{"formula": "orthorhombic LiTlThSe₃", "sg": "Cmcm", "xc": "r²SCAN", "band gap Eg neglecting spin-orbit coupling (r2SCAN) [eV]": 2.40}
{"formula": "orthorhombic RhPSe", "sg": "Pbca", "xc": "r²SCAN", "band gap Eg neglecting spin-orbit coupling (r2SCAN) [eV]": 1.08}
{"formula": "Sr2SnSeS3", "sg": "Ama2", "xc": "r²SCAN", "band gap Eg neglecting spin-orbit coupling (r2SCAN) [eV]": 2.65}
{"formula": "monoclinic KTl₂Cl₄", "sg": "C2/m", "xc": "r²SCAN", "band gap Eg neglecting spin-orbit coupling (r2SCAN) [eV]": 1.74}
{"formula": "orthorhombic BaGa₂Te₄", "sg": "Cccm", "xc": "r²SCAN", "band gap Eg neglecting spin-orbit coupling (r2SCAN) [eV]": 0.85}
{"formula": "Ba2ThHfO6", "sg": "I4/m", "xc": "r²SCAN", "band gap Eg neglecting spin-orbit coupling (r2SCAN) [eV]": 4.72}
{"formula": "orthorhombic Cs₂AgCuBr₄", "sg": "Fddd", "xc": "r²SCAN", "band gap Eg neglecting spin-orbit coupling (r2SCAN) [eV]": 2.29}
{"formula": "monoclinic KAgPS₃", "sg": "C2/m", "xc": "r²SCAN", "band gap Eg neglecting spin-orbit coupling (r2SCAN) [eV]": 1.91}